compound & space group & case & method & result \\
\hline
TiN & P-62m & - & HSE06 hybrid DFT & lowest zone-center optical phonon frequency (negative if imaginary) 177.5 cm⁻¹ \\
LiScAlBiO6 & R3 & - & DFT (PBEsol) & lowest zone-center optical phonon frequency (negative if imaginary) 167.8 cm⁻¹; average ε_∞ 5.275; n_avg (long-wavelength limit, mean over directions) 2.297 \\
tetragonal CoPd3 & P4/mmm, #123 & -2% biaxial strain in the (001) plane & DFT (PBEsol) & lowest zone-center optical phonon frequency (negative if imaginary) 110.9 cm⁻¹ \\
PdSe6Br2 & P-1 & - & r2SCAN+rVV10 & lowest zone-center optical phonon frequency (negative if imaginary) 51.16 cm⁻¹ \\